1. Ba2AuO2Cl [R-3m], +1% biaxial strain in the (11-20) plane: HSE06 calculated Eg^dir 3.600 eV
2. ordered Na1.5Li0.5O [P-4m2, No. 115]: r2SCAN (remark: doubtful) hole effective mass (harmonic mean over directions) 5.029 mₑ
3. CaAg2Te2 [P-3m1, No. 164]: vdW-DF3-opt2 (remark: without LO-TO splitting) ω_max(Γ) 174 cm^-1
4. chalcopyrite magnesium silicon arsenide, -3% biaxial strain in the (001) plane: r2SCAN E(ε) − E(0) 10.78 meV/atom, average of the two in-plane principal stresses (tension taken as positive) -2.547 GPa
5. Hf3RuN4 [Cmmm, No. 65]: r2SCAN mass per unit volume 12.53 g/cc, mean nearest-neighbour (NN) spacing 2.179 angstrom, unit-cell edge length a 6.075 angstrom, b 9.436 angstrom, lattice constant c 3.203 angstrom, average Ru-site bond length (6 nearest neighbors) 2.336 angstrom
6. Ga2PSb [R3m]: revPBE0+SOC calculated band-gap energy 0.68 eV
7. Ba2CdO3 [P-3m1, No. 164]: PBEsol cell volume per atom 17.8 Å^3/atom
8. CoPdGe4 [R-3m], -3% biaxial strain in the (0001) plane: r2SCAN cell volume per atom 16.1 Å^3/atom